Computed values

- atomistic model 3 of SiO2 on the basal planes of 4H-SiC, C atom (bonded to 4 Si at 1.87 to 1.89 Å; 4.9 Å from the defect's centre; 3.9 Å into the 4H-SiC from the interface at the Si face (0001) of 4H-SiC) at interstitial H (charge -1; 7.0 Å into the 4H-SiC from the interface at the C face (000-1) of 4H-SiC) in a stack: PBEsol ΔSCF on HSE06 geometries (remark: atoms' shifts narrowly missed their lab check; one small model of the interface) core-level C 1s binding-energy shift (relative to the mean line inside the 4H-SiC without the defect) -0.39 eV, initial-state part of the C 1s shift (relative to the mean line inside the 4H-SiC without the defect) -0.42 eV, final-state (screening) part of the C 1s shift (relative to the mean line inside the 4H-SiC without the defect) 0.03 eV
- MgZn3Se4 (P-43m), Mo on Zn's site, an ordered alloy: r²SCAN with HSE06 band edges zero phonon line (electron capture at charge +2) 1.63 eV, relaxation energy (electron capture at charge +2) 0.35 eV, mean phonon energy (electron capture at charge +2) 23 meV, lower bound on the Huang Rhys factor (electron capture at charge +2) 15.2, classical barrier to nonradiative capture (electron capture at charge +2) 1.15 eV, emission width at 300 K (electron capture at charge +2) 0.33 eV
- gaseous Zn(tBu)2, name: bis(tert-butyl)zinc: binary-encounter-Bethe (BEB) theory on G0W0 levels//ωB97X-D3(BJ) (remark: this method missed its lab check) peak total electron-impact ionization cross section 27.1 Å²
- bare zinc-blende ZnS(110), etch step CH3F(g) → CH3 (on 1 S) + F (on 1 Zn) (CH3F breaking its C-F bond), 1.22 nm² cell: transition-state theory on rev-vdW-DF2//r²SCAN+rVV10 (remark: not checked against measurements) log10 of the rate of crossing the barrier in s⁻¹ (from the gas at 1 Torr, per free site, 25 °C) -10.6, log10 of the rate of crossing the barrier in s⁻¹ (from the gas at 1 Torr, per free site, 250 °C) -5.3, log10 of the rate of crossing the barrier in s⁻¹ (from the gas at 1 Torr, per free site, 600 °C) -2.3, log10 of the rate constant of crossing the barrier in s⁻¹ (from the adsorbed state, 25 °C) -6.1, log10 of the rate constant of crossing the barrier in s⁻¹ (from the adsorbed state, 250 °C) 1.4, log10 of the rate constant of crossing the barrier in s⁻¹ (from the adsorbed state, 600 °C) 5.4
- cubic zinc selenide, germanium dopant on a zinc site, charge 0, atom: Se with 3 Zn at 2.44 Å and 1 Ge at 2.67 Å, 2.7 Å from the defect: PBEsol ΔSCF on r²SCAN geometries (remark: such values missed their lab check, which had only other elements) core-level Se 3d binding-energy shift (relative to the perfect crystal) -0.29 eV
- H-saturated Ge(100)-(2×1) dimer surface, one H per dimer atom, reaction Ge-H* + AlMe3 → Ge-Me* + AlHMe2 (ligand's swap with surface hydrogen), surface cell area 1.28 nm²: ωB97M-V//r²SCAN+rVV10 (remark: not checked against measurements) adsorption energy before reaction (negative if bound) -0.63 eV, reaction energy (from the separated reactants to the separated products) 0.15 eV, reaction energy (from the separated reactants to the adsorbed products, before desorption) -0.51 eV, desorption energy of the gaseous product 0.67 eV
- luzonite Ga0.75Al0.25As (P-43m, No. 215), silicon dopant on an aluminum site, ordered alloy, at the chemical-potential limit that minimizes the defect formation energy, μ_Si = -0.16 eV and μ_Al = -1.16 eV referenced to the elements: r²SCAN with HSE06 band edges + a hydrogenic model with r²SCAN's band mass (remark: not checked against measurements) formation energy with Fermi level at valence band top (charge 0) 1.16 eV
- atomic H adsorbed on Al/Co-terminated CoAl(110) precovered with 3.3 N(CH3)2 per nm², 0.91 nm² cell: rev-vdW-DF2 shortest bond from adsorbate H to surface Co 1.69 Å
- amorphous In2O3, O atom (bonded to 3 In; 3.79 Å from the defect) at an O vacancy (charge 0; the missing O was bonded to 4 In; nearest metals In at 1.7 Å, In at 2.2 Å, In at 2.3 Å, In at 2.6 Å and In at 3.8 Å): r2SCAN (remark: such values missed their lab check; a learned potential made the glass; it may ionize in a larger cell; includes a lasting rearrangement of the glass) quadrupole coupling C_Q of ¹⁷O 4.62 MHz, field-gradient asymmetry η 0.43
- amorphous Hf2Si2O5N2, reaction Si-O + HCl → Si-Cl + H-O of one molecule with one Si-O bond, at one 1.67 Å bond picked as typical, with the attacked Si bonded to 2 O and 2 N, and the leaving O to 2 Si at an angle of 129° to the bond: r²SCAN+rVV10 (remark: this method missed its lab check on reaction energies; a learned potential made the glass; other bonds change too; the search is unsure in glasses with a metal) reaction energy (from the free gas and the empty glass, negative if favourable) 0.81 eV
- diffusion of the pair of substitutional Cl and a vacancy on Ru sites in bulk RuAl: RPBE (remark: the same calculation in r2SCAN missed its lab check) migration barrier 2.15 eV
- Ru(0001), with a quarter layer of O in hcp hollows (2×2), surface Ru atom (bonded to 9 Ru, and to N of the adsorbate; 1.1 Å below the adsorbate-free surface's top heavy atom; one of 2 alike) beside intact adsorbed SiH2(NMe2)2, coverage 0.99 per nm²: r²SCAN+rVV10 (remark: at best metastable, as a reacted form is lower; a bond of the surface opens) shortest bond length Ru-Ru 2.62 Å, longest bond length Ru-Ru 2.76 Å, bond length Ru-N (to the adsorbate) 2.24 Å
- amorphous In-Ga oxide (In:Ga = 2:1), O atom (neighbours Ga at 1.86 Å (which has 4 O), In at 2.10 Å (5 O), In at 2.14 Å (6 O)), defect-free, quenched sample 8, 1 eV broadening, energy scale calibrated to ZnO's measured peak: r²SCAN with half a core hole (remark: not checked against measurements; a learned potential made the glass) peak cross-section of the O K-edge absorption (1st of 3 peaks) 1.05 Mb, peak cross-section of the O K-edge absorption (2nd of 3 peaks) 0.96 Mb, peak cross-section of the O K-edge absorption (3rd of 3 peaks) 0.38 Mb
- amorphous Ga-Zn oxide (Ga:Zn = 2:1), Ga atom (bonded to 5 O; to 4 O without the defect; 2.54 Å from the defect) at interstitial H (charge -1; as a hydroxyl; nearest metals Ga at 2.5 Å, Ga at 2.5 Å, Ga at 2.6 Å, Ga at 3.0 Å and Ga at 3.1 Å): LAK on r²SCAN geometries (remark: such values missed their lab check; a learned potential made the glass; metals trap two of the electrons; includes a lasting rearrangement of the glass) quadrupole coupling C_Q of ⁷¹Ga -7.8 MHz
- V_O near the HfO2/GaN(0001) interface, amorphous HfO2 on GaN(000-1) (N face), interface no. 2, 1.5 Å from the interface into the HfO2, site with 3 Hf nearest neighbours: TASK (remark: one site in one model; the defect moves or rebonds away from this site; the same calculation in HSE06 missed its lab check) effective correlation energy U (charge 0) 1.68 eV, effective correlation energy U (charge -1) 0.16 eV
- 4H-silicon carbide (P63mc, No. 186), rhodium interstitial, 4H polytype, charge +1, spin 1, about C3v symmetry, nucleus: Si with 4 C at 1.79 to 2.04 Å and 1 Rh at 2.17 Å, 2.17 Å from the atom with the most spin, mean of 3 alike: HSE06 (remark: the ground state is unsure; the isotropic part lacks core polarization) principal ²⁹Si hyperfine value (smallest in size) -0.22 MHz, principal ²⁹Si hyperfine value (middle in size) 0.49 MHz, principal ²⁹Si hyperfine value (largest in size) 6.78 MHz